First-principles data

## a-SiO₂ (4.1 OH/nm²), band of the twist of CH2 bonded to C and N (mixed with the wag of CH2 bonded to C and N; the higher in wavenumber of 2 such; one mode per cell) at the reacting site before the step O-H* + (O)2Hf(NEtMe)2* → (O)3Hf(NEtMe)* + HNEtMe (earlier: Hf(NEtMe)4 binds at O-H and loses NEtMe as HNEtMe, then the grafted group loses NEtMe as HNEtMe to another O-H), cell area 1.5 nm²
rev-vdW-DF2 results
remark: not checked against measurements; one small patch, and a learned potential made the glass
I_IR per cell (E ⊥ surface): 0.6 km/mol